Computed values

* Mg₂IrO₄ (magnesium iridium oxide) [P2/m, No. 10]: r²SCAN V/N 9.9 Å³ per atom
* ScAu2Zn [Fm-3m], (211) surface: r²SCAN vacuum work function 4.01 eV
* YFeSi2 [Cmcm], (061) surface, no spin: GGA-PBEsol surface energy σ 1.66 J m⁻²
* LiBC₂O₆ [C2, No. 5]: r²SCAN heat of formation -1.83 eV atom⁻¹
* Sr₄ZnO₅ (strontium zinc oxide) [Pnma, No. 62]: r²SCAN heat of formation -2.67 eV atom⁻¹
* Cs-Ag-Bi compound Cs₃Ag₃Bi₂ [C2/m, No. 12], (100) surface plane: r²SCAN valence band maximum below the vacuum level 2.11 eV
* MoMn₄C₂ (molybdenum manganese carbide) [C2/c, No. 15], (310) surface plane: r²SCAN surface energy σ 1.96 J m⁻²
* Bi₂FeO₅ (bismuth iron oxide) [P2₁, No. 4]: r2SCAN+U+rVV10 V/N 13.2 Å³ per atom
* NiPd₂O₃ (nickel palladium oxide) [C2/m, No. 12]: r2SCAN+U V/N 11.6 Å³ per atom
* FeS₂ (ferrous disulfide) [I4̄2d, No. 122]: r2SCAN+rVV10 (remark: the magnetic order is undecided) magnetization M 0.00 μB per atom
* MnZrN₂ (manganese zirconium nitride) [P3m1, No. 156]: r²SCAN V/N 12.5 Å³ per atom
* Na7TaMo4Tc3O24 [P1]: r2SCAN+U, by a search for non-collinear orders net moment μ_net with unconstrained spin directions 0.00 μB per formula unit